Computed values

compound & space group & case & theory & remark & result \\
\hline
YGa$_2$N$_3$ & No. 164 & - & DFT-LDA & doubtful & harmonic average of the effective mass of holes over crystal directions 0.702 m_0 \\
trigonal Sn3SSeTe & P3m1 & - & r²SCAN & - & volume per atom 28.4 Å³/atom \\
Zn$_6$S$_5$Se & No. 156 & -1.5% equibiaxial strain in (0001) & GGA-PBEsol & - & ε$_⊥$ (normal to the (0001) plane) 0.977 % \\
NiAg & No. 187 & - & GGA-PBE & - & enthalpy of formation 0.28 eV atom⁻¹ \\
TiPtSe$_4$ & No. 10 & - & DFT-LDA & doubtful & DOS near E$_F$ (about ±0.2 eV) 0.298 states/eV per atom \\
LaLuY$_2$O$_6$ & No. 6 & uniaxial [010] strain of -1% & r²SCAN & - & volume per atom 14.1 Å³/atom \\
SrCaGaNbO$_6$ & No. 82 & - & HSE06@PBE & - & calculated band-gap energy 5.57 eV \\
CdZnSn$_2$Sb$_4$ & No. 82 & uniaxial [100] strain of -2% & GGA-PBE & - & c 13.10 Å; mass per unit volume 5.476 g/cm³; average nearest-neighbor distance ⟨d$_{NN}$⟩ 2.748 Å; shortest center-to-vertex distance in the Cd coordination polyhedron 2.832 Å; distance from cadmium to the furthest atom in its first coordination sphere 2.832 Å; average transverse strain 0.708 % \\